Calculated properties

According to DFT-HSE06, Zn2SeS [P-4m2] (remark: doubtful: it includes the strain energy of another functional's geometry) has a mixing enthalpy with respect to F-43m ZnSe and F-43m ZnS of 9.032 meV/atom.